First-principles data

Formula & Symmetry & Method & Bulk modulus [GPa] \\
\hline
Hf2CuGe2 & P4/mbm & DFT-r2SCAN & 142 \\
ErSc(BO3)2 & R-3 & DFT-r2SCAN & 167 \\
TaWSi4 & P4/mmm & DFT-r2SCAN & 213 \\
Y2GeAs & R-3m & r2SCAN+rVV10 & 76 \\